[DFT-r2SCAN] copper germanide Cu₆Ge [No. 166], (0001) face, outermost layer a half-occupied layer of Ge, subsurface Cu: work function = 4.8 eV
[DFT-r2SCAN] Ti₃Rh₂Pt intermetallic [No. 65], (0 1 0) face, outermost layer TiPt, subsurface TiRh: work function = 4.3 eV